formula, case, functional, remark, C_Q (e²qQ/h) of ¹⁷O [MHz]
glassy InGaZnO4, "O atom (bonded to 1 In and 2 Ga; to 1 In, 1 Ga and 1 Zn without the defect; 3.94 Å from the defect) at interstitial H (charge -1; as a hydroxyl; nearest metals Ga at 2.4 Å, Zn at 2.7 Å, In at 2.7 Å, Ga at 2.9 Å and Ga at 3.0 Å)", LAK on r2SCAN geometries, "such values missed their lab check; a learned potential made the glass; metals trap two of the electrons, and in HSE06 such forms are almost never as stable as charge +1; includes a lasting rearrangement of the glass", 5.06